crystal, space group, case, functional, calculated band gap [eV]
BaPb2O3, Imma, on the lattice of BaSn2O3, DFT-PBEsol, 1.28
ordered Zn0.75Hg0.25S0.75Te0.25, Pmm2, on the lattice of Cd3HgS3Te, r²SCAN+SOC, 0.16